formula; space group; system; method; remark; result; lab value
NaH2OCl; Cmcm; -; LDA; doubtful: it includes the strain energy of another functional's geometry; E_f -1.52 eV per atom; -
Li2ZnOSe; P4/mmm; Mg_Li, 1 in every 16 substituted; PBE; -; "a 3.978 Å; c-axis length 4.150 Å; mean dopant–neighbour distance over the 2 closest atoms 1.993 Å; change in average atomic volume 2.067 %"; -
A15 Nb3Ge; Pm-3n; Sb_Ge, 25% Sb-doped; WC; doubtful; electronic density of states near the Fermi level (within about 0.4 eV) 0.904 states/eV per atom; -
NbC(1 1 0) surface; F-43m; d_slab = 13.7 Å; SevenNet-0 (machine-learned potential); -; γ_surf 1.79 J/m2; NbC (Fm-3m): mean surface energy = 2.35 J/m²
SnGeSi; C2; -; PBEsol; -; electronic density of states near the Fermi level (within about 0.4 eV) 0.122 states/eV per atom; -
WSeTe; P-3m1; sheet, 1 layer; LDA; doubtful; electron affinity 4.25 eV; -
rhombohedral graphite (C); -; H_i (q = 0), 32-atom supercell at -0.75% (0001) epitaxial strain; r2SCANh; doubtful: the moment doesn't fit the electron count, so bands are partly filled on this k-mesh; "calculated occupied-unoccupied gap 0.000 eV; net μ_spin per cell 0.750 Bohr magnetons; maximum local spin moment 0.098 Bohr magnetons"; -
NbAlMo; P3m1; (11-20) surface, 11.3 Å film; PBEsol; -; calculated bandgap 0.00 eV; -